First-principles data

MS0 run on Sc4SSe5 (space group C2/m), neutral S-on-Se antisite (site 1 of 3), 30-atom cell finished: density of states within about 0.4 eV of the Fermi energy = 0.079 states/eV per atom
HSE06 run on GaAl₆P₄As₃ (space group No. 160), Al_As⁰ defect (site 1 of 3), 42-atom supercell finished: computed largest spacing between adjacent energy levels near the Fermi level = 0.396 eV, computed highest occupied to lowest unoccupied eigenvalue gap = 0.000 eV
HSE06 run on Ta₅Co (space group No. 65) finished: computed band gap = 0.00 eV
HSE06 run on Nb₂CN (space group No. 156), (112̄0) surface, d_slab = 7.7 Å finished: electron work function = 3.58 eV